Si₅₂N₅₆H₁₆ model of Si-rich a-SiN:H with 13% hydrogen content, one NH3 molecule
functional: r2SCAN on r2SCAN+rVV10 geometries
remark: not checked against measurements; the glass is a bond-switching model; for the intact gas, which may also react with the glass; in some cells the gas only turns or shifts at the saddle, or a lower path may be missing, or the gas reacts beyond the saddle, or one of the path's saddles is unconfirmed, so the barrier may be too low
activation energy for permeation, from the gas phase to the top of the easiest path through the glass (median of 5 cells): 3.47 eV
energy barrier for diffusion along the easiest path through the glass (highest point minus lowest-energy site, median of 5 supercells): 3.81 eV

amorphous phase of GeS₂, one triplet O2 molecule, at one cell's bottleneck, centred 2.51 Å from the nearest atom of the undisturbed glass, closest contact O to S 3.06 Å
functional: rev-vdW-DF2 on r2SCAN+rVV10 geometries
remark: not checked against measurements; a learned potential made the glass; the search can miss sites where the gas takes an electron or reacts
activation energy of permeability (peak of the lowest-barrier path across the glass, gas-phase reference): 0.36 eV
diffusion barrier (highest point on the lowest-barrier path through the glass, relative to the lowest-energy site): 0.50 eV

SiO₂ (amorphous, Si:OH = 6:1, model formula Si₃₆O₇₅H₆), one NO molecule, at one cell's bottleneck, in a ring of 7 Si and 7 O atoms, centred 2.02 Å from the nearest atom of the undisturbed glass, closest contact O to H 2.38 Å
functional: rev-vdW-DF2 on r2SCAN+rVV10 geometries
remark: not checked against measurements; the glass is a bond-switching model; the search can miss sites where the gas takes an electron or reacts; the top is approximate, as no saddle converged
activation energy of permeability (peak of the lowest-barrier path across the glass, gas-phase reference): 0.85 eV
diffusion barrier (highest point on the lowest-barrier path through the glass, relative to the lowest-energy site): 1.17 eV

amorphous phase of La₂Si₂O₇, one N2 molecule, at one cell's bottleneck, centred 1.68 Å from the nearest atom of the undisturbed glass, closest contact N to O 2.44 Å
functional: r2SCAN on r2SCAN+rVV10 geometries
remark: not checked against measurements; a learned potential made the glass; bonds of the glass change; what the saddle joins is unconfirmed; the barrier is only a lower bound for its path; one of the path's saddles is unconfirmed, so the barrier may be too low
activation energy of permeability (peak of the lowest-barrier path across the glass, gas-phase reference): 2.52 eV
diffusion barrier (highest point on the lowest-barrier path through the glass, relative to the lowest-energy site): 1.84 eV

amorphous phase of GeSe₂, one H2 molecule, at one cell's bottleneck, in a ring of 10 Ge and 10 Se atoms, centred 2.5 Å from the nearest atom of the undisturbed glass, closest contact H to Se 2.54 Å
functional: r2SCAN on r2SCAN+rVV10 geometries
remark: not checked against measurements; a learned potential made the glass
activation energy of permeability (peak of the lowest-barrier path across the glass, gas-phase reference): 0.27 eV
diffusion barrier (highest point on the lowest-barrier path through the glass, relative to the lowest-energy site): 0.30 eV

amorphous HfO2, one triplet O2 molecule, at one cell's bottleneck, in a ring of 4 Hf and 4 O atoms, centred 1.73 Å from the nearest atom of the undisturbed glass, closest contact O to O 2.17 Å
functional: r2SCAN+rVV10
remark: not checked against measurements; a learned potential made the glass; bonds of the glass change; the search can miss sites where the gas takes an electron or reacts; for the intact gas, which may also react with the glass; the gas is partly an ion, which semilocal DFT favours; some of the gas's spin passes to the glass; a lower path may be missing; the top is approximate, as no saddle converged
activation energy of permeability (peak of the lowest-barrier path across the glass, gas-phase reference): 3.19 eV
diffusion barrier (highest point on the lowest-barrier path through the glass, relative to the lowest-energy site): 2.86 eV
zero-point contribution to the permeation barrier: 0.05 eV

amorphous phase of MgAl₂O₄, one H2 molecule, at one cell's bottleneck, in a ring of 4 Al and 4 O atoms, centred 1.66 Å from the nearest atom of the undisturbed glass, closest contact H to O 1.93 Å
functional: PBE0-D3(BJ) on r2SCAN+rVV10 geometries
remark: not checked against measurements; a learned potential made the glass; bonds of the glass change; a lower path may be missing
activation energy of permeability (peak of the lowest-barrier path across the glass, gas-phase reference): 1.98 eV
diffusion barrier (highest point on the lowest-barrier path through the glass, relative to the lowest-energy site): 1.86 eV

amorphous phase of Y₂Si₂O₇, one H2 molecule
functional: r2SCAN+rVV10
remark: not checked against measurements; a learned potential made the glass; in some cells a lower path may be missing
activation energy for permeation, from the gas phase to the top of the easiest path through the glass (median of 5 cells): 1.42 eV
median ZPE-corrected permeation barrier over 5 cells, from the free gas to the highest point of the easiest path through the amorphous network: 1.58 eV
energy barrier for diffusion along the easiest path through the glass (highest point minus lowest-energy site, median of 5 supercells): 1.52 eV
median ZPE-corrected diffusion barrier over 5 cells, from the most stable site to the highest point of the easiest path through the amorphous network: 1.60 eV

hydrogenated amorphous silicon carbonitride (SiCN:H) with 21% H (modelled as Si46N32C26H28), one H2O molecule, at one cell's bottleneck, in a ring of 8 Si, 4 C and 4 N atoms, centred 1.68 Å from the nearest atom of the undisturbed glass, closest contact H to N 1.52 Å
functional: rev-vdW-DF2 on r2SCAN+rVV10 geometries
remark: not checked against measurements; the glass is a bond-switching model; for the intact gas, which may also react with the glass
activation energy of permeability (peak of the lowest-barrier path across the glass, gas-phase reference): 0.79 eV
diffusion barrier (highest point on the lowest-barrier path through the glass, relative to the lowest-energy site): 1.50 eV

amorphous phase of As₂Se₃, one CO molecule, at one cell's bottleneck, centred 2.27 Å from the nearest atom of the undisturbed glass, closest contact C to As 2.84 Å
functional: r2SCAN+rVV10
remark: not checked against measurements; a learned potential made the glass; one of the path's saddles is unconfirmed, so the barrier may be too low; a lower path may be missing
activation energy of permeability (peak of the lowest-barrier path across the glass, gas-phase reference): 0.67 eV
diffusion barrier (highest point on the lowest-barrier path through the glass, relative to the lowest-energy site): 0.93 eV
zero-point contribution to the permeation barrier: 0.04 eV

amorphous phase of Al₂O₃, one triplet O2 molecule, at one cell's bottleneck, centred 1.27 Å from the nearest atom of the undisturbed glass, closest contact O to O 2.14 Å
functional: r2SCAN+rVV10
remark: not checked against measurements; a learned potential made the glass; bonds of the glass change; the search can miss sites where the gas takes an electron or reacts; for the intact gas, which may also react with the glass; the gas only turns or shifts at the saddle; the gas is partly an ion, which semilocal DFT favours; the barrier is only a lower bound for its path; a lower path may be missing
activation energy of permeability (peak of the lowest-barrier path across the glass, gas-phase reference): 4.76 eV
diffusion barrier (highest point on the lowest-barrier path through the glass, relative to the lowest-energy site): 4.35 eV
zero-point contribution to the permeation barrier: 0.05 eV

amorphous phase of InGaZnO₄, one N2 molecule, at one cell's bottleneck, centred 1.98 Å from the nearest atom of the undisturbed glass, closest contact N to O 1.60 Å
functional: rev-vdW-DF2 on r2SCAN+rVV10 geometries
remark: not checked against measurements; a learned potential made the glass; bonds of the glass change; the gas reacts beyond the saddle; the gas is partly an ion, which semilocal DFT favours; a lower path may be missing
activation energy of permeability (peak of the lowest-barrier path across the glass, gas-phase reference): 3.44 eV
diffusion barrier (highest point on the lowest-barrier path through the glass, relative to the lowest-energy site): 2.03 eV

amorphous phase of TiO₂, one triplet O2 molecule, at one cell's bottleneck, centred 1.35 Å from the nearest atom of the undisturbed glass, closest contact O to Ti 2.16 Å
functional: r2SCAN+rVV10
remark: not checked against measurements; a learned potential made the glass; bonds of the glass change; the search can miss sites where the gas takes an electron or reacts; what the saddle joins is unconfirmed; the gas is partly an ion, which semilocal DFT favours; some of the gas's spin passes to the glass; the barrier is only a lower bound for its path; a lower path may be missing; the top is approximate, as no saddle converged
activation energy of permeability (peak of the lowest-barrier path across the glass, gas-phase reference): 3.39 eV
diffusion barrier (highest point on the lowest-barrier path through the glass, relative to the lowest-energy site): 2.89 eV
zero-point contribution to the permeation barrier: 0.04 eV

amorphous Al3O3N, one N2 molecule, at one cell's bottleneck, in a ring of 5 Al, 1 N and 4 O atoms, centred 1.27 Å from the nearest atom of the undisturbed glass, closest contact N to Al 2.04 Å
functional: r2SCAN+rVV10
remark: not checked against measurements; a learned potential made the glass; bonds of the glass change; for the intact gas, which may also react with the glass; the gas is partly an ion, which semilocal DFT favours; one of the path's saddles is unconfirmed, so the barrier may be too low; a lower path may be missing
activation energy of permeability (peak of the lowest-barrier path across the glass, gas-phase reference): 5.31 eV
diffusion barrier (highest point on the lowest-barrier path through the glass, relative to the lowest-energy site): 3.06 eV
zero-point contribution to the permeation barrier: 0.08 eV